DFT results

Crystal; Symmetry; Method; Result
Co3TeO6; R3; HSE06 hybrid DFT; "calculated minimum direct band gap 2.73 eV; calculated band gap in the presence of spin-orbit coupling 2.71 eV"
Cs3Na2SnP3; Cmce; HSE06 hybrid DFT; "calculated minimum direct band gap 1.95 eV; calculated band gap in the presence of spin-orbit coupling 1.94 eV; calculated direct band gap with SOC 1.94 eV"
Ce2ZrS5 (cerium zirconium sulfide); Pnma; r2SCAN meta-GGA; calculated minimum direct band gap 0.38 eV
Li2BaNpF8 (lithium barium neptunium fluoride); C2; r2SCAN meta-GGA; "calculated minimum direct band gap 1.73 eV; calculated band gap in the presence of spin-orbit coupling 1.52 eV"